formula  space group  system  functional  calculated Eg [eV]
Zr2Co2PSb  R3m, rhombohedral  (11-20) surface, 6.3 Å film  GGA-PBEsol  0.00